IrCo2NiSi4 (Pm, No. 6), Fe_Co (site 1 of 2), 1/8 substitution by PBEsol → ΔE_sub 0.22 eV
molybdenum (Mo) (Im-3m, No. 229), Sn_Mo, 1/32 substitution by PET-OMAD-S (machine-learned potential) → ΔE_sub 0.62 eV
NiCu2 (Fm-3m), Al substituting for Ni, 1 in 8 by vdW-DF-cx (remark: doubtful: it includes the strain energy of another functional's geometry) → ΔE_sub -0.82 eV
TiMoS4 (P-6m2, No. 187), As_S (next to 3 Ti), 1/16 substitution by LDA (remark: doubtful: it includes the strain energy of another functional's geometry) → ΔE_sub 2.26 eV